Simulation summary

Compound & Symmetry & System & Method & Result \\
\hline
LaPtSb & P6$_{3}$/mmc & - & r2SCAN+rVV10 & electrons per atom (filled shells, Sb 5s) 1.5; band centre from the Fermi level (filled shells, Sb 5s) -10.13 eV; electrons per atom (filled shells, Sb 5p) 3.6; band centre from the Fermi level (filled shells, Sb 5p) -3.30 eV \\
CaFeIrP$_{2}$ & I$\bar{4}$m2 & 193Ir Mössbauer parameters & r2SCAN meta-GGA & isomer shift against Ir metal (Ir) -0.17 mm/s \\
ZrRh$_{7}$ & Fm$\bar{3}$m & - & r2SCAN meta-GGA & interband ε2 (0.5 eV) 160; interband ε2 (0.75 eV) 100; interband ε2 (1 eV) 70; interband ε2 (1.25 eV) 47; interband ε2 (1.5 eV) 41; interband ε2 (2 eV) 22 \\
BaTaO$_{2}$N (barium tantalum oxynitride) & P4mm & - & r2SCAN meta-GGA & electron density of states mass 0.88 m_e; effective density of conduction states at 300 K 2.1e+19 per cm³; distance to the next conduction band 1.38 eV; hole mass 0.98 m_e; hole density of states mass 6.0 m_e; effective density of valence states at 300 K 3.7e+20 per cm³ \\
ordered ScTe$_{0.5}$S$_{0.5}$ & R3m & - & r2SCAN meta-GGA & resistivity times mean free path along worst axis 232 ×10⁻¹⁶ Ω m² \\
Ba$_{2}$RhZn & P2$_{1}$/m & - & r2SCAN meta-GGA & interband ε2 (0.5 eV) 36; interband ε2 (0.75 eV) 21; interband ε2 (1 eV) 21; interband ε2 (1.25 eV) 20; interband ε2 (1.5 eV) 15; interband ε2 (2 eV) 14 \\
Ca2YPaN4 & P2/m & - & r2SCAN shifted to the HSE06 gap & calculated onset above band gap 0.21 eV; onset of direct absorption at 10 per μm 2.96 eV; direct absorption at 589 nm 0.00 per μm; efficiency of an ideal solar cell 0.5 μm thick by direct absorption 13.2 % \\
ScHf$_{2}$P & Cmcm & - & r2SCAN meta-GGA & states at the Fermi level 0.50 per eV per atom \\
YInSe3 & R3m & - & r2SCAN+rVV10 & electrons per atom (filled shells, Y 4d) 1.8; electrons per atom (filled shells, In 5s) 1.0; band centre from the valence band top (filled shells, In 5s) -6.21 eV; electrons per atom (filled shells, In 5p) 1.5; electrons per atom (filled shells, Se 4p) 4.6; band centre from the valence band top (filled shells, Se 4p) -1.94 eV \\
Ca$_{4}$Ga$_{2}$Sn$_{5}$ & P2/m & - & r2SCAN meta-GGA & mean Bader basin volume (Ca) 15.7 Å³; mean Bader basin volume (Ga) 27.5 Å³; mean Bader basin volume (Sn) 37.2 Å³ \\
Sr2IO6 & P4/mnc & - & HSE06 hybrid DFT & sizes of the largest moments within atomic spheres (O) 0.24 μB \\
BaAg$_{2}$TeSe$_{4}$ & I222 & - & r2SCAN+rVV10 & formation energy -0.57 eV/atom \\
Y$_{3}$SbP & Pnma & - & r2SCAN+rVV10 & formation energy -1.33 eV/atom \\
Sn$_{2}$ClF$_{3}$ & P2$_{1}$/m & - & r2SCAN+rVV10 & distance to the next valence band 0.12 eV \\
Ba2YMnS5 & Cmc21 & - & r2SCAN+rVV10 & nearest neighbours (Mn–S) 2.21 Å; nearest neighbours (Y–S) 2.60 Å; nearest neighbours (Ba–S) 3.10 Å \\
Nb$_{6}$Mo$_{5}$Al & Immm & - & r2SCAN meta-GGA & permittivity at 633 nm (ε1) -4.5; permittivity at 633 nm (ε2) 32 \\
Fe$_{6}$NiPt & Cmmm & - & r2SCAN meta-GGA & mean Bader charge (Fe) 0.27 e; mean Bader charge (Ni) -0.34 e; mean Bader charge (Pt) -1.29 e \\
La$_{2}$NiPdCu & P2$_{1}$/m & - & r2SCAN meta-GGA & interband ε2 (3 eV) 12; interband ε2 (5 eV) 6.7 \\
CaZrNbIr$_{2}$ & I$\bar{4}$m2 & - & r2SCAN meta-GGA & mean interband ε2 from 800 to 2500 nm 27 \\
Rb$_{2}$Pu$_{3}$O$_{8}$(SeO$_{3}$)$_{2}$ & P$\bar{1}$ & - & r2SCAN+U & mean Bader basin volume (Rb) 26.8 Å³; mean Bader basin volume (Pu) 14.0 Å³; mean Bader basin volume (Se) 18.7 Å³; mean Bader basin volume (O) 16.1 Å³ \\
La2ScZrPt2 & Ibam & - & r2SCAN meta-GGA & width of hyperbolic range 0.00 eV; mean interband ε2 from 800 to 2500 nm 21 \\
LaNiGa2Al4 & P4/mmm & - & r2SCAN meta-GGA & unscreened plasma energy of free electrons 4.22 eV; least unscreened plasma energy over polarisations 3.54 eV; lowest plasmon 14.72 eV; sunlight absorbed by an opaque piece 43 %; daylight through a 10 nm film 21 %; width of hyperbolic range 0.00 eV \\
Pt3Ge2Si2 & C2/m & - & r2SCAN meta-GGA & formation energy -0.47 eV/atom \\
Ag$_{6}$ClF$_{7}$ & R3 & - & r2SCAN meta-GGA & elastic constant (C15) -0.5 GPa \\
FeMg₂MoO₆ & P1 & - & r2SCAN+U & largest spin moment within a sphere 3.34 μB \\
CePu$_{2}$PN$_{5}$ & I4/mcm & - & r2SCAN meta-GGA & states at the Fermi level 0.49 per eV per atom \\
Ag$_{3}$Zn$_{7}$Ga & P3m1 & - & r2SCAN meta-GGA & plasma frequency 6.70 eV; rms Fermi velocity 10.1 ×10⁵ m/s; resistivity times mean free path 11.9 ×10⁻¹⁶ Ω m²; lowest plasma frequency 6.38 eV; highest plasma frequency 6.85 eV; resistivity times mean free path along best axis 11.4 ×10⁻¹⁶ Ω m² \\
SrNpTaO$_{6}$ & P$\bar{3}$1c & - & HSE06 hybrid DFT & calculated least direct gap 3.10 eV \\
SrAu$_{2}$SnGe & P4/nmm & - & r2SCAN meta-GGA & mean Bader basin volume (Sr) 19.4 Å³; mean Bader basin volume (Au) 26.6 Å³; mean Bader basin volume (Sn) 24.4 Å³; mean Bader basin volume (Ge) 19.0 Å³ \\
Sr6Sn2NSe & Fm-3m & - & r2SCAN+rVV10 & interband ε2 (0.5 eV) 10; interband ε2 (0.75 eV) 4.5; interband ε2 (1 eV) 2.1; interband ε2 (1.25 eV) 0.75; interband ε2 (1.5 eV) 0.82; interband ε2 (2 eV) 5.6 \\
Sr$_{3}$ZnAl$_{3}$Ge$_{2}$ & P$\bar{6}$2m & - & r2SCAN meta-GGA & elastic constant (C11) 75.9 GPa; elastic constant (C12) 37.9 GPa; elastic constant (C13) 34.2 GPa; elastic constant (C33) 100 GPa; elastic constant (C44) 49.6 GPa \\
LiUI$_{6}$ & P$\bar{3}$1m & - & r2SCAN+rVV10 shifted to the HSE06 gap & refractive index at 589 nm (across c) 2.62; refractive index at 589 nm (along c) 2.97 \\